Computed values

| Compound | System | Method | Remark | Result |
|---|---|---|---|---|
| am-InGaZnO4 with a surface OH concentration of 6.9 per nm² | O atom (bonded to 2 H, and to Ga of the surface; donating an H bond to O) of intact adsorbed H2O, coverage 0.86 per nm² | PBEsol ΔSCF on r2SCAN+rVV10 geometries | its lab check passed, but had no case like this; one small patch, and a learned potential made the glass; the surface is metastable, as it has a lower form | O 1s BE (vs. E_vac of the adsorbate-free surface, one-point calibration to experiment) 537.56 eV; XPS chemical shift of O 1s from the substrate component 2.92 eV |
| dehydrated a-SiO2 (strained, exposed Si sites, 1.4 free OH nm⁻²) | O atom (bonded to C and Si) of intact adsorbed Si(nPr)(OMe)3, coverage 0.69 per nm² | PBEsol ΔSCF on r2SCAN+rVV10 geometries | its lab check passed, but had no case like this; one small patch, and a learned potential made the glass; the surface is metastable, as it has a lower form | O 1s BE (vs. E_vac of the adsorbate-free surface, one-point calibration to experiment) 538.49 eV; XPS chemical shift of O 1s from the substrate component 0.32 eV |
| hydroxylated monoclinic HfO2(-111), with 2.3 terminal OH and 2.3 bridging OH per nm² | surface O atom (bonded to Hf, and to Hf of the adsorbate; accepting an H bond from O; 0.2 Å above the adsorbate-free surface's top heavy atom) beside the adsorbed product of the step (O)2Hf(NMe2)2* + H2O → (O)2Hf(NMe2)(OH)* + HNMe2 (earlier: Hf(NMe2)4 binds at O-H and loses NMe2 as HNMe2, then the grafted group loses NMe2 as HNMe2 to another O-H), coverage 0.76 per nm² | PBEsol ΔSCF on r2SCAN+rVV10 geometries | its lab check passed, but had no case like this; the product may have lower forms | O 1s BE (vs. E_vac of the adsorbate-free surface, one-point calibration to experiment) 534.53 eV; XPS chemical shift of O 1s from the substrate component -0.82 eV |
| clean TiN(100) | O atom (bonded to H, and to Ti of the surface) of intact adsorbed OH, coverage 0.86 per nm² | r2SCAN ΔSCF on r2SCAN+rVV10 geometries | its lab check passed, but had no case like this | BE(O 1s) relative to the Fermi edge with single-line experimental calibration 531.18 eV |
| surface-hydroxylated (0001) α-Al2O3 (areal density of bridging OH = 15.3 nm⁻²) | O atom (in C10H14IrO4; bonded to C and Ir; O-C 1.28 Å, O-Ir 1.99 Å; one of 2 alike) of the adsorbed product of the step O-H* + Ir(acac)3 → O-Ir(acac)2* + Hacac, coverage 0.73 per nm² | r2SCAN ΔSCF on r2SCAN+rVV10 geometries | its lab check passed, but had no case like this; the product may have lower forms | O 1s BE (vs. E_vac of the adsorbate-free surface, one-point calibration to experiment) 536.40 eV; XPS chemical shift of O 1s from the substrate component 2.16 eV; initial-state term of ΔE_B(O 1s) relative to the substrate line 2.53 eV; relaxation contribution to the O 1s chemical shift with respect to the substrate peak -0.37 eV |
| Ir(111) with a quarter monolayer of O adsorbed at fcc hollows in a (2×2) pattern | surface O atom (bonded to Ir, and to C of the adsorbate; 0.9 Å above the adsorbate-free surface's top heavy atom) beside reacted hexafluorobutadiene (split into F (on Ir) and C4F5 (on Ir and O)), coverage 0.98 per nm² | RPBE ΔSCF on r2SCAN+rVV10 geometries | its lab check passed, but had no case like this; other products may be lower | BE(O 1s) relative to the Fermi edge with single-line experimental calibration 531.74 eV |
| Mo(110)-(2×1) with 0.5 ML of O in threefold hollow sites | surface O atom (bonded to 3 Mo, and to Hf of the adsorbate; 0.2 Å above the adsorbate-free surface's top heavy atom; one of 2 alike) beside intact adsorbed HfI4, coverage 0.89 per nm² | r2SCAN ΔSCF on r2SCAN+rVV10 geometries | its lab check passed, but had no case like this | BE(O 1s) relative to the Fermi edge with single-line experimental calibration 530.93 eV |
| monoclinic HfO2(010) slab contacted on both sides by TiN(001) | O atom (bonded to 3 Hf at 2.06 to 2.16 Å; 4.4 Å into the monoclinic HfO2(010) from the electrode's outer plane) in a stack | LAK ΔSCF on r2SCAN geometries | atoms' shifts narrowly missed their lab check; one small model of the interface; the stack has a lower, rebuilt form; the oxide's binding energies are probably too high | O 1s XPS peak position in binding energy (E_F = 0, calibrated to one measured peak) 531.47 eV |
| bare Ru(0001) | O atom (bonded to H and C) of intact adsorbed HCOOH, coverage 0.99 per nm² | r2SCAN ΔSCF on r2SCAN+rVV10 geometries | at best metastable, as a reacted form is lower | BE(O 1s) relative to the Fermi edge with single-line experimental calibration 533.26 eV |
| gaseous butylphosphonic acid (BuPO3H2) | O atom (bonded to P), isolated molecule | PBEsol ΔSCF on r2SCAN+rVV10 geometries | - | O 1s ionization potential (IP, relative to vacuum, aligned to one experimental line) 536.82 eV; shift in O 1s core ionisation energy relative to oxygen attached to 2 H in H2O gas -3.08 eV |